First-principles data

Sc8Se in P-62m, (11-20) surface, ending in Sc over Sc2Se by DFT-r2SCAN => vacuum work function 3.46 eV